{"formula": "SnGe₂ (001) surface", "sg": "I4₁/amd, no. 141", "case": "H-capped slab of thickness 9.0 Å", "xc": "LDA", "surface energy referenced to the bulk and molecular H₂ [J/m²]": 0.192}
{"formula": "Si (110) surface", "sg": "C2/m, no. 12", "case": "H-capped slab of thickness 10.8 Å", "xc": "PET-MAD-S 1.6 (machine-learned potential)", "surface energy referenced to the bulk and molecular H₂ [J/m²]": 0.163}
{"formula": "SnGe3", "sg": "R3m", "case": "(11-20) surface, 8.3 Å film, hydrogen-capped", "xc": "PBEsol", "surface energy referenced to the bulk and molecular H₂ [J/m²]": 0.356}
{"formula": "GeSi5", "sg": "P21/m", "case": "(010) surface, 7.7 Å film, hydrogen-capped", "xc": "r2SCAN", "surface energy referenced to the bulk and molecular H₂ [J/m²]": 0.167}